First-principles data

At the harmonic transition-state theory on rev-vdW-DF2 level, the dissociation of adsorbed CH3OH into CH3O* and H* on Ru(10-15) bearing 2.2 trimethylenemethane per nm² (1.35 nm² cell, tmm: trimethylenemethane) (remark: this method missed its lab check on clean surfaces' barriers; the layer has a lower arrangement that the search missed; counts from the reactant's rearranged layer; the top may be too high, as its layer is in a higher form than the reactant's; the search may have missed a lower arrangement of the layer; any barrier to entering the layer is left out) shows a log10 of the reactive sticking coefficient at 300 °C, neglecting site blocking by the layer of -0.1.

According to harmonic transition-state theory on RPBE//rev-vdW-DF2, the surface reaction MoO2I2_ads → MoOI2_ads + O_ads on Mo(110) with 10.7 × 10¹⁴ cm⁻² of preadsorbed CO (slab cell with a surface area of 1.12 nm²) (remark: the saddle has no imaginary mode on a rigid slab; may be too fast, as any rise to the separated fragments isn't counted) has a log10 of the reactive sticking coefficient at 300 °C, neglecting site blocking by the layer of -32.2.